[HSE06] Cu4PdEr in F-43m, Ni_Pd defect, 1 in 4 (remark: doubtful: it includes the strain energy of another functional's geometry): substitutional energy = -8.75 eV
[HSE06] rock salt indium monoarsenide, Mo_In defect, 1 in 16 (remark: doubtful): substitutional energy = 0.47 eV
[rVV10] PtBr2I2 in P-1, Rh_Pt defect, 1 in 6: calculated largest eigenvalue gap in the neighborhood of the Fermi level = 0.508 eV, calculated energy gap between occupied and unoccupied states = 0.000 eV
[r2SCAN] Ir3Ge in I4/mcm: average DOS within approximately ±0.2 eV of the Fermi level = 0.548 states/eV per atom